a single Si vacancy in the near-interface region of HfO$_2$ on (001)-oriented Si (3.0 Å into the Si from interface 2, the lower (001) face of Si against HfO2, at a site bonded to 4 Si) was studied in HSE (remark: one site in one model; a nearby site is lower; a lower state of another sort isn't counted; not converged with the cell's size; a broken-symmetry spin state; this method missed its lab check), where its +1/0 trap level above the silicon valence band edge equals 0.27 eV, its CTL (+1/0) depth below the Si CBM equals 0.86 eV, its thermodynamic transition level ε(+1/0) relative to the valence band maximum of amorphous HfO$_2$ equals 3.10 eV and its E$_{CBM}$(a-HfO$_2$) − ε(+1/0) equals 2.45 eV. Within TASK, an N vacancy with added F near the interface of Si3N4 on Si(001) (2.1 Å into the amorphous Si3N4 from interface 1) (remark: one site in one model; one charge is only metastable; includes a wider rearrangement of the stack; the same calculation in HSE06 missed its lab check) is found to have a -1/-2 trap level above the silicon valence band edge of 2.28 eV. an N dangling bond (backed by two Si) with O in place of the N near the interface of Si2N2O on Si(001) (0.4 Å into the amorphous Si2N2O from interface 1) was studied in r²SCAN (remark: one site in one model; a metastable level in HSE06; the same calculation in HSE06 missed its lab check), where its +2/+1 trap level above the silicon valence band edge equals 0.26 eV. a missing O atom near the interface of Al-doped HfO$_2$/SiO$_2$ on an Si(001) substrate (0.5 Å into the amorphous SiO2 from interface 2, the first interface of SiO2 with HfO2) was studied in HISS (remark: one site in one model; a metastable level in HSE06; includes a wider rearrangement of the stack; the same calculation in HSE06 missed its lab check), where its +2/+1 trap level above the silicon valence band edge equals 0.83 eV.